Within r2SCAN, a Zn atom (bonded to 3 O; to 4 O without the defect; 2.77 Å from the defect) at an O vacancy holding one H (charge +1; as H on metal; the missing O was bonded to 5 Zn; nearest metals Zn at 2.1 Å, Zn at 2.1 Å, Zn at 2.4 Å, Zn at 2.4 Å and Zn at 2.8 Å) in amorphous Ga-Zn mixed oxide with a molar Ga-to-Zn ratio of 1:5 (remark: not checked against measurements; a learned potential made the glass; without the cell's charged background, about 0.2 eV higher per unit of positive charge; with the core hole its sign may differ) is found to have a ΔE_B(Zn 1s, initial state) with respect to the pristine-film Zn average of 0.99 eV and an initial-state zinc 1s core-electron binding energy minus that of the same atom without the defect of 0.46 eV. A Zn atom (bonded to 5 O; 2.87 Å from the defect) at an O vacancy (charge +2; the missing O was bonded to 3 In; nearest metals In at 2.2 Å, In at 2.4 Å, In at 2.7 Å, Zn at 2.9 Å and In at 3.4 Å) in amorphous In-Zn oxide (In:Zn = 5:1) was studied in r2SCAN (remark: not checked against measurements; a learned potential made the glass; without the cell's charged background, about 0.2 eV higher per unit of positive charge; with the core hole its sign may differ), where its ΔE_B(Zn 1s, initial state) with respect to the pristine-film Zn average equals 0.11 eV and its initial-state zinc 1s core-electron binding energy minus that of the same atom without the defect equals 0.15 eV. A Zn atom (bonded to 4 O; 3.26 Å from the defect) at an O vacancy with one H 2.4 Å away (charge -1; as H on metal; the missing O was bonded to 1 Ga and 2 Zn; the metals nearest to the vacant site are Ga at 1.4 Å, Zn at 1.6 Å, Zn at 1.7 Å, Ga at 3.3 Å and Ga at 3.4 Å) in amorphous Ga-Zn oxide (Ga:Zn = 1:1) was studied in r2SCAN (remark: not checked against measurements; a learned potential made the glass; metals trap two of the electrons; without the cell's charged background, about 0.2 eV higher per unit of positive charge; with the core hole its sign may differ), where its ΔE_B(Zn 1s, initial state) with respect to the pristine-film Zn average equals 0.05 eV and its initial-state zinc 1s core-electron binding energy minus that of the same atom without the defect equals 0.01 eV. A Zn atom (bonded to 4 O; 3.53 Å from the defect) at an O vacancy (charge +2; the missing O was bonded to 1 Ga and 3 Zn; nearest metals Zn at 1.7 Å, Zn at 2.4 Å, Ga at 2.4 Å, Zn at 3.0 Å and Ga at 3.3 Å) in amorphous In-Ga-Zn oxide (In:Ga:Zn = 1:1:2) was studied in r2SCAN (remark: not checked against measurements; a learned potential made the glass; includes a lasting rearrangement of the glass; without the cell's charged background, about 0.2 eV higher per unit of positive charge; with the core hole its sign may differ), where its ΔE_B(Zn 1s, initial state) with respect to the pristine-film Zn average equals 0.18 eV and its initial-state zinc 1s core-electron binding energy minus that of the same atom without the defect equals 0.01 eV. A Zn atom (bonded to 4 O; 2.37 Å from the defect) at interstitial H (charge -1; as a hydroxyl; nearest metals Zn at 2.4 Å, In at 2.5 Å, Zn at 2.6 Å, In at 2.7 Å and Zn at 2.7 Å) in amorphous In-Zn mixed oxide with a molar In-to-Zn ratio of 1:2 was studied in r2SCAN (remark: not checked against measurements; a learned potential made the glass; it may ionize in a larger cell; metals trap two of the electrons, and in HSE06 such forms are almost never as stable as charge +1; without the cell's charged background, about 0.2 eV higher per unit of positive charge; with the core hole its sign may differ), where its ΔE_B(Zn 1s, initial state) with respect to the pristine-film Zn average equals 0.05 eV and its initial-state zinc 1s core-electron binding energy minus that of the same atom without the defect equals -0.03 eV. Within r2SCAN, a Zn atom (bonded to 4 O; 3.30 Å from the defect) at an O vacancy with one H 3.4 Å away (charge -1; as H on metal; the missing O was bonded to 2 Ga and 2 Zn; the metals nearest to the vacant site are Zn at 1.3 Å, Zn at 1.6 Å, Ga at 2.3 Å, In at 2.8 Å and Ga at 3.2 Å) in amorphous InGaZnO4 cooled from the melt at 3 K/ps (remark: not checked against measurements; a learned potential made the glass; it may ionize in a larger cell; metals trap two of the electrons, and in HSE06 such forms are almost never as stable as charge +1; without the cell's charged background, about 0.2 eV higher per unit of positive charge; with the core hole its sign may differ) is found to have a ΔE_B(Zn 1s, initial state) with respect to the pristine-film Zn average of -0.31 eV and an initial-state zinc 1s core-electron binding energy minus that of the same atom without the defect of -0.62 eV. Within r2SCAN, a Zn atom (bonded to 4 O; 3.57 Å from the defect) at interstitial H (charge -1; as H on metal; nearest metals Zn at 1.7 Å, Zn at 1.7 Å, In at 3.2 Å, In at 3.2 Å and Zn at 3.5 Å) in amorphous In-Ga-Zn-O (In:Ga:Zn = 2:1:2) (remark: not checked against measurements; a learned potential made the glass; usually not the lowest form at this charge; without the cell's charged background, about 0.2 eV higher per unit of positive charge; with the core hole its sign may differ) is found to have a ΔE_B(Zn 1s, initial state) with respect to the pristine-film Zn average of 0.61 eV and an initial-state zinc 1s core-electron binding energy minus that of the same atom without the defect of -0.01 eV. A Zn atom (bonded to 4 O; 3.81 Å from the defect) at interstitial H (charge -1; as H on metal; nearest metals Zn at 1.6 Å, Zn at 1.7 Å, Zn at 2.0 Å, Zn at 2.7 Å and Zn at 3.4 Å) in amorphous Ga-Zn oxide (Ga:Zn = 1:2) was studied in r2SCAN (remark: not checked against measurements; a learned potential made the glass; usually not the lowest form at this charge; without the cell's charged background, about 0.2 eV higher per unit of positive charge; with the core hole its sign may differ), where its ΔE_B(Zn 1s, initial state) with respect to the pristine-film Zn average equals 0.12 eV and its initial-state zinc 1s core-electron binding energy minus that of the same atom without the defect equals -0.18 eV. A Zn atom (bonded to 4 O; 2.21 Å from the defect) at interstitial H (charge -1; as a hydroxyl; nearest metals Zn at 2.2 Å, Zn at 2.5 Å, Ga at 2.5 Å, Ga at 2.7 Å and Ga at 2.7 Å) in amorphous Ga-Zn mixed oxide with a molar Ga-to-Zn ratio of 2:1 was studied in r2SCAN (remark: not checked against measurements; a learned potential made the glass; the structure isn't a minimum in HSE06; metals trap two of the electrons; includes a lasting rearrangement of the glass; without the cell's charged background, about 0.2 eV higher per unit of positive charge; with the core hole its sign may differ), where its ΔE_B(Zn 1s, initial state) with respect to the pristine-film Zn average equals 0.29 eV and its initial-state zinc 1s core-electron binding energy minus that of the same atom without the defect equals 0.39 eV. A Zn atom (bonded to 4 O; 2.98 Å from the defect) at an O vacancy (charge 0; the missing O was bonded to 2 In and 2 Zn; nearest metals In at 1.5 Å, In at 2.0 Å, Zn at 2.5 Å, Zn at 2.9 Å and Zn at 3.0 Å) in amorphous In-Zn mixed oxide with a molar In-to-Zn ratio of 1:3 was studied in r2SCAN (remark: not checked against measurements; a learned potential made the glass; includes a lasting rearrangement of the glass; with the core hole its sign may differ), where its ΔE_B(Zn 1s, initial state) with respect to the pristine-film Zn average equals 0.93 eV and its initial-state zinc 1s core-electron binding energy minus that of the same atom without the defect equals 0.55 eV. A Zn atom (bonded to 4 O; 3.78 Å from the defect) at an O vacancy (charge 0; the missing O was bonded to 1 In and 3 Zn; nearest metals In at 1.9 Å, Zn at 2.0 Å, Zn at 2.3 Å, Zn at 2.4 Å and In at 2.9 Å) in amorphous In-Zn mixed oxide with a molar In-to-Zn ratio of 1:1 was studied in r2SCAN (remark: not checked against measurements; a learned potential made the glass; it may ionize in a larger cell; with the core hole its sign may differ), where its ΔE_B(Zn 1s, initial state) with respect to the pristine-film Zn average equals -0.41 eV and its initial-state zinc 1s core-electron binding energy minus that of the same atom without the defect equals 0.01 eV. A Zn atom (bonded to 4 O; 3.97 Å from the defect) at interstitial H (charge -1; as a hydroxyl; nearest metals Zn at 2.6 Å, Zn at 2.7 Å, Zn at 2.9 Å, Ga at 3.0 Å and In at 3.2 Å) in amorphous In-Ga-Zn-O (In:Ga:Zn = 1:3:6) was studied in r2SCAN (remark: not checked against measurements; a learned potential made the glass; it may ionize in a larger cell; metals trap two of the electrons, and in HSE06 such forms are almost never as stable as charge +1; without the cell's charged background, about 0.2 eV higher per unit of positive charge; with the core hole its sign may differ), where its ΔE_B(Zn 1s, initial state) with respect to the pristine-film Zn average equals -0.15 eV and its initial-state zinc 1s core-electron binding energy minus that of the same atom without the defect equals -0.16 eV.